First-principles data

Crystal & Case & Method & Remark & Result \\
\hline
Y-doped polar orthorhombic HfO$_{2}$ (Pca2₁) with Y on 6.25% of cation sites and charge-compensating vacancies on 1.56% of O sites & (111) layer strained biaxially by -2%, random alloy modelled by a single Hf$_{30}$Y$_{2}$O$_{63}$ SQS, no domain walls, long axis as 1 and polarization direction as 3, fluorite taken as the nonpolar reference & DFT (LDA) & not checked against measurements & d$_{33}$,f along the film normal -2.48 pm/V \\
polar orthorhombic (Pca21) ZrO2 with Be on 3.12% of the cation sites and compensating vacancies on 1.56% of the O sites & stress-free, one quasi-random Zr31BeO63 cell, single domain, axis 1 the long one and 3 along the polarization as counted from fluorite & DFT-HSE06 & not checked against measurements & effective piezoelectric coefficient d33,f of a clamped film along c -7.53 pm/V \\
Be-doped polar orthorhombic HfO$_{2}$ (Pca2₁) with Be on 3.12% of cation sites and charge-compensating vacancies on 1.56% of O sites & (111) layer strained biaxially by 0%, random alloy modelled by a single Hf$_{31}$BeO$_{63}$ SQS, no domain walls, long axis as 1 and polarization direction as 3, fluorite taken as the nonpolar reference & r2SCAN+rVV10 & not checked against measurements & d$_{33}$,f along the film normal -1.65 pm/V \\
Pca21-phase HfO$_{2}$ doped with 12.5% Al and 6.25% Ge (cation-site basis) and containing 3.12% compensating O vacancies (O-site basis) & mechanically free, single Hf$_{26}$Al$_{4}$Ge$_{2}$O$_{62}$ SQS, monodomain, long axis as 1, polarization as 3, sign of P taken from the fluorite reference & DFT-HSE06 & not checked against measurements; the polar phase is strongly distorted & effective piezoelectric coefficient d33,f of a clamped film along c -2.85 pm/V \\
wurtzite AlN with Ca on 8.33% of the cation sites and Ti on 8.33% of the cation sites & (0001) film at -2% biaxial strain, one quasi-random Al40Ca4Ti4N48 cell, single domain & r2SCAN+rVV10 & this method missed its lab check & d$_{33}$,f along the film normal 3.58 pm/V \\
polar orthorhombic (Pca21) Hf0.5Zr0.5O2 with Al on 6.25% of the cation sites and compensating vacancies on 1.56% of the O sites & (111) film at 0% biaxial strain, one quasi-random Hf15Zr15Al2O63 cell, single domain, axis 1 the long one and 3 along the polarization as counted from fluorite & r2SCAN+rVV10 & not checked against measurements & d$_{33}$,f along the film normal -3.66 pm/V \\
La-doped polar orthorhombic HfO$_{2}$ (Pca2₁) with La on 6.25% of cation sites and charge-compensating vacancies on 1.56% of O sites & (001) layer strained biaxially by +3%, random alloy modelled by a single Hf$_{30}$La$_{2}$O$_{63}$ SQS, no domain walls, long axis as 1 and polarization direction as 3, fluorite taken as the nonpolar reference & DFT (LDA) & not checked against measurements & d$_{33}$,f along the film normal -7.74 pm/V \\
V,N-codoped polar orthorhombic Hf$_{0.5}$Zr$_{0.5}$O$_{2}$ (Pca2₁) with V on 12.5% of cation sites and N on 6.25% of anion sites & mechanically free, single Hf$_{14}$Zr$_{14}$V$_{4}$O$_{60}$N$_{4}$ SQS, monodomain, long axis as 1, polarization as 3, sign of P taken from the fluorite reference & r2SCAN+rVV10 & not checked against measurements & effective piezoelectric coefficient d33,f of a clamped film along c -5.71 pm/V \\